Computed values

Compound  Symmetry  System  Method  Result
L12 Pd3La  Pm-3m, #221  -3.6% biaxial strain parallel to (001)  PET-OMAD-S (machine-learned potential)  energy difference ΔE with respect to the unstrained lattice 47.94 meV/atom; mean in-plane stress (negative in compression) -9.337 GPa
CaCN2  R-3m, #166  +1.5% biaxial strain parallel to (0001)  r²SCAN  energy difference ΔE with respect to the unstrained lattice 1.904 meV/atom; mean in-plane stress (negative in compression) 1.639 GPa
ordered Sc0.5Ga0.5N  P3m1, #156  -1% biaxial strain parallel to (0001)  r²SCAN  energy difference ΔE with respect to the unstrained lattice 1.736 meV/atom; mean in-plane stress (negative in compression) -2.513 GPa
TaKO3  Pm-3m, #221  +2% biaxial strain parallel to (001)  PW91  energy difference ΔE with respect to the unstrained lattice 13.85 meV/atom; mean in-plane stress (negative in compression) 8.344 GPa
Si2CSn  Fmm2, #42  under uniaxial strain of +2% in the [001] direction  GGA-PBE  energy difference ΔE with respect to the unstrained lattice 3.343 meV/atom; uniaxial stress (tension positive) 2.856 GPa
rock-salt ZrN  Fm-3m  +1.5% uniaxial strain along [110], other dimensions held  PET-OMAD-S (machine-learned potential)  energy difference ΔE with respect to the unstrained lattice 3.175 meV/atom; uniaxial stress (tension positive) 5.683 GPa
Sc2AlN3  P-3m1  +3% biaxial strain in the (10-10) plane  PET-OMat-S (machine-learned potential)  energy difference ΔE with respect to the unstrained lattice 23.90 meV/atom; mean in-plane stress (negative in compression) 11.45 GPa
Mg2Si  Fm-3m, #225  under uniaxial strain of -2.4% in the [111] direction  GGA-PBE  energy difference ΔE with respect to the unstrained lattice 4.536 meV/atom; uniaxial stress (tension positive) -2.863 GPa